Crystal & Space group & System & Functional & Peak thermoelectric power factor per relaxation time at 300 K [×10¹⁰ W/(m K² s)] & Peak thermoelectric power factor per relaxation time at 600 K [×10¹⁰ W/(m K² s)] & Peak thermoelectric power factor per relaxation time at 900 K [×10¹⁰ W/(m K² s)] \\
\hline
LaHfTaO6 & P-31c, trigonal & conduction electrons & HSE06 with spin–orbit coupling & 18 & 25 & 25 \\
AgAuCl4 & C2/c & holes & HSE06 with spin–orbit coupling & 14 & 23 & 26 \\